First-principles data

formula & space group & method & reflection dip wavelength λ$_{dip}$ [nm] & reflectivity at the dip wavelength [%] \\
\hline
L12 Al$_{3}$Yb & - & DFT (r2SCAN) & 700 & 54 \\
tetragonal TaGe$_{2}$ & I4/mmm & DFT (r2SCAN) & 580 & 52 \\
tetragonal Ru$_{3}$MnV$_{4}$ & P4/mmm & DFT (r2SCAN) & 510 & 56 \\
tetragonal Pd$_{2}$CoTi & P4/mmm & DFT (r2SCAN) & 400 & 58 \\
tetragonal Ru$_{3}$W & I4/mmm & DFT (r2SCAN) & 420 & 60 \\
LaPd6Al12 & R-3m & DFT (r2SCAN) & 670 & 56 \\
hexagonal AlFe$_{3}$Ti$_{2}$ & P6$_{3}$/mmc & DFT (r2SCAN) & 440 & 54 \\
Au2Zn3 & Fdd2 & DFT (r2SCAN) & 610 & 72 \\
monoclinic AuRhSr$_{2}$ & P2$_{1}$/m & DFT (r2SCAN) & 480 & 47 \\
Y4SbTe3 & I4/mmm & r2SCAN+rVV10 & 660 & 14 \\
Ca2LaNi6Zn9 & P6/mmm & DFT (r2SCAN) & 440 & 47 \\
Fe2B3 & P63/mmc & DFT (r2SCAN) & 430 & 43 \\